Simulation summary

Crystal; Symmetry; System; Functional; Result
BaW2S6; C2/m; -; PET-MAD-S 1.6 (machine-learned potential); lowest optical phonon at the zone centre (negative if imaginary) 49.60 cm⁻¹
Ni2RhTi3; P4/mmm, No. 123; -; HSE06; "shear modulus (Hill average) 21.25 GPa; Young's modulus (Hill average) 61.20 GPa; elastic constant C11 222.0 GPa; elastic constant C12 197.7 GPa; elastic constant C13 109.8 GPa; elastic constant C33 259.2 GPa"
BeS2Zn; P-4m2, No. 115; uniaxial strain ε = +3% along [001]; mBEEF; volume 17 Å³ per atom
F3FrK2; P-3m1, No. 164; uniaxial strain ε = +2.4% along [0001]; HSE06; computed band gap 7.0 eV